DFT results

r2SCAN run on Nb2W3Mo4 (P-3m1), (21-33) surface finished: surface energy = 3.3 J/m2
r2SCAN run on CaGaBr3(01-15) (R-3c, no. 167) (remark: perhaps lowered by a distortion) finished: surface energy = 0.1 J/m2